Simulation summary

ordered Mg0.2Cd0.4Zn0.4S(010) [Cm, no. 8], film thickness 5.9 Å
functional: r2SCAN meta-GGA
EA: 3.51 eV

Mg2AgGeTe4 [I-42m, no. 121], Si dopant on a Ge site (Si_Ge), substitution level 1/5
functional: r²SCAN+SOC
remark: doubtful: it includes the strain energy of another functional's geometry
substitution energy: 0.00 eV

Ba2SnTe3(11-20) [P-3m1, no. 164], film thickness 4.8 Å
functional: r²SCAN+SOC
remark: doubtful: it includes the strain energy of another functional's geometry
E_surf: 0.31 J m-2

HfTa5N6 [P-3m1, no. 164], B dopant on a N site (B_N) (site 3 of 3), substitution level 1/24
functional: r2SCAN meta-GGA
density of electronic states g(E) within roughly 0.4 eV on either side of the Fermi level: 0.307 states/eV per atom

Ti2Ru4PtAl3 [Cm], Zn substituting for Al (next to 3 Al, 8 Ru and 3 Ti), 1 in 9
functional: r²SCAN+SOC
remark: doubtful: it includes the strain energy of another functional's geometry
substitution energy: 1.78 eV

Sc3AsTe(010) [P2_1/m, no. 11], film thickness 7.9 Å
functional: HSE06 hybrid DFT
density of electronic states g(E) within roughly 0.2 eV on either side of the Fermi level: 0.445 states/eV per atom

MgSc2Co [P4/mmm, no. 123], Zr dopant on a Sc site (Zr_Sc), substitution level 1/16
functional: HSE06 hybrid DFT
net magnetic moment of the simulation cell (spin only): 9.169 μ_B
maximum local spin moment: 1.733 μ_B

Ga6AlAs4Sb3 [P1, no. 1], neutral Al interstitial (Al_i), 28 atoms per supercell, pure elements as reference
functional: PET-OMat-S (machine-learned potential)
formation energy E_f: 2.17 eV

Y4Ag2ZnAl(10-10) [R-3m, no. 166], film thickness 7.3 Å
functional: r²SCAN+SOC
E_vac − E_F: 3.28 eV

Ti5Si3 [P63/mcm], Sb substituting for Si, 1 in 18
functional: r²SCAN+SOC
remark: doubtful: it includes the strain energy of another functional's geometry
substitution energy: 0.89 eV

Mo2V2STe7 [P3m1]
functional: rVV10
density of electronic states g(E) within roughly 0.4 eV on either side of the Fermi level: 0.452 states/eV per atom
near-E_F spin polarization: -0.11 %
maximum local spin moment: 0.998 μ_B

ordered Zr0.5Ti0.5VN2 [R3m, no. 160]
functional: PET-MAD-S 1.6 (machine-learned potential)
single-crystal elastic constant C44: 177.5 GPa
isotropic Poisson ratio (VRH): 0.278